Computed values

Within r2SCAN ΔSCF on r2SCAN+rVV10 geometries, an N atom (in AlClH2N; bonded to 2 H and Al; accepting an H bond from N, donating an H bond to N) of the adsorbed product of the step N-AlMeCl* + NH3 → N-AlCl(NH2)* + CH4 (earlier: AlMe2Cl monomer binds at N-H and loses Me as CH4) on β-Si3N4 (0001) with surface densities of 6.0 nm⁻² for NH2 and 6.0 nm⁻² for NH (θ = 0.67 nm⁻²) (remark: its lab check passed, but had no case like this; the product may have lower forms) is found to have a N 1s binding energy (referenced to the vacuum level of the adsorbate-free surface, calibrated to one measured line) of 400.97 eV, a ΔBE(N 1s) vs. the substrate peak of 0.55 eV, an initial-state component of the N 1s binding energy shift with respect to the substrate line of -0.32 eV and a relaxation contribution to the N 1s chemical shift with respect to the substrate peak of 0.87 eV.
An N atom (in C9H24N3Zr; bonded to 2 C and Zr, and to Si of the surface) of reacted Zr(NEtMe)4 (split into C9H24N3Zr (on O and Si) and C3H8N (on Si)) on dried a-SiO2 slab with a free OH coverage of 1.4 nm⁻² and strained Si exposed at the surface (θ = 0.69 nm⁻²) was studied in PBEsol ΔSCF on r2SCAN+rVV10 geometries (remark: its lab check passed, but had no case like this; one small patch, and a learned potential made the glass; the surface is metastable, as it has a lower form; other products may be lower), where its N 1s binding energy (referenced to the vacuum level of the adsorbate-free surface, calibrated to one measured line) equals 404.79 eV.